## shorted capacitor of wurtzite Al0.67Sc0.33N (0001) on Pt(111) and under Ti(0001), 8 cation planes thick, ordered alloy with zigzag chains of the rarer cation, fcc Pt and hcp Ti strained to fit the film, single domain, polarized away from the top interface
LDA on r2SCAN+rVV10 geometries results
remark: not checked against measurements; an electrode reconstructed; an interface reacted
electric field in the film perpendicular to the interfaces (positive in the polarisation direction): 6.1 MV/cm

## MFM capacitor at 0 V (ferroelectric: Pca21 Hf₀.₅Zr₀.₅O₂ (111), both electrodes: Ir (111)), 6 cation planes thick, ordered alloy, fcc Ir strained to fit the film, abrupt single-domain model, polarization counted from cubic fluorite, with 1 O added for each outermost cation at its top interface, polarized toward the top interface
PBEsol on r2SCAN+rVV10 geometries results
remark: not checked against measurements
electric field in the film perpendicular to the interfaces (positive in the polarisation direction): 5.6 MV/cm

## a shorted capacitor of polar (Pca21) Hf0.5Zr0.5O2 (001) between Ti-ended TiN(111) electrodes, 8 cation planes thick, ordered alloy, rock-salt TiN strained to fit the film, single domain, polarization counted from cubic fluorite, with Al in place of all the outermost cations and 1/2 O removed for each outermost cation at its top interface, polarized away from the top interface
r2SCAN+rVV10 results
remark: not checked against measurements; the film became distorted at an interface
electric field in the film perpendicular to the interfaces (positive in the polarisation direction): -6.7 MV/cm

## wurtzite Al₀.₈₆B₀.₁₄N(0001) capacitor with shorted WSi₂(110) electrodes, 8 cation planes thick, ordered alloy with zigzag chains of the rarer cation, tetragonal WSi2 strained to fit the film, single domain
RPBE on r2SCAN+rVV10 geometries results
remark: not checked against measurements; an interface reacted
electric field in the film perpendicular to the interfaces (positive in the polarisation direction): -2.7 MV/cm

## a shorted capacitor of tetragonal (P42/nmc) ZrO2 (100) between N-ended TiN(111) electrodes, 8 cation planes thick, clamped to the polar phase's lattice, pseudocubic indices, fourfold axis in the plane along the polar phase's long axis, rock-salt TiN strained to fit the film, abrupt single-domain model
TASK on r2SCAN+rVV10 geometries results
remark: not checked against measurements; an electrode reconstructed
strength of the electric field in the film perpendicular to its plane: 0.0 MV/cm

## short-circuited CoSi₂(001)/Hf₀.₅Zr₀.₅O₂(001)/CoSi₂(001) capacitor with a ferroelectric Pca2_1 film and Si-terminated electrodes, 8 cation planes thick, ordered alloy, fluorite-type CoSi2 strained to fit the film, abrupt single-domain model, polarization counted from cubic fluorite, with 1/2 O removed for each outermost cation at its top interface, polarized toward the top interface
TASK on r2SCAN+rVV10 geometries results
remark: not checked against measurements; the electrode is strained by up to 5.1%
electric field in the film perpendicular to the interfaces (positive in the polarisation direction): -1.4 MV/cm

## wurtzite-phase Al₀.₈₆Sc₀.₁₄N(0001) layer between two tantalum (111) contacts held at the same potential, 8 cation layers thick, ordered alloy with zigzag minority-cation chains, bcc Ta strained to match the film, abrupt interfaces, single domain
TASK on r2SCAN+rVV10 geometries results
remark: not checked against measurements; an electrode reconstructed
electric field in the film perpendicular to the interfaces (positive in the polarisation direction): -0.1 MV/cm

## wurtzite-phase Al₀.₈₆B₀.₁₄N(0001) layer between two molybdenum (111) contacts held at the same potential, 8 cation layers thick, ordered alloy with zigzag minority-cation chains, bcc Mo strained to match the film, abrupt interfaces, single domain
PBEsol on r2SCAN+rVV10 geometries results
remark: not checked against measurements
electric field in the film perpendicular to the interfaces (positive in the polarisation direction): -4.1 MV/cm